At the r²SCAN+rVV10 level, a surface Ga atom (bonded to 3 As, and to O of the adsorbate; 0.3 Å below the adsorbate-free surface's top heavy atom) beside intact adsorbed AlMe2(OiPr) on clean (110) surface of GaAs (at a coverage of 0.74/nm²) shows a smallest bond length d(Ga–As) of 2.44 Å, a largest bond length d(Ga–As) of 2.49 Å and a gallium–oxygen bond distance to the adsorbate of 2.02 Å.